DFT results

rev-vdW-DF2 gives a nanosheet of WS2 (180°-twisted bilayer, S-on-W stacking) a CBM depth below vacuum of 4.14 eV.
PBE+D3(BJ) gives a nanosheet of InS (bilayer, parallel stacking, S over In) a CBM depth below vacuum of 4.71 eV.
HSE06@PBE predicts that a nanosheet of SnS2 (two monolayers in the same orientation, sulfur above sulfur) has a CBM depth below vacuum of 5.02 eV.